{"formula": "a-InGaZnO4", "case": "O atom (bonded to 1 In, 2 Ga and 1 Zn; 2.90 Å from the defect) at an O vacancy holding two H (charge +2; as one H on metal and a hydroxyl; the missing O was bonded to 2 In, 1 Ga and 1 Zn; nearest metals In at 2.0 Å, Zn at 2.1 Å, Ga at 2.3 Å, In at 2.8 Å and Zn at 3.2 Å)", "xc": "LAK on r²SCAN geometries", "remark": "such values missed their lab check; a learned potential made the glass", "¹⁷O QCC (C_Q) [MHz]": -2.49}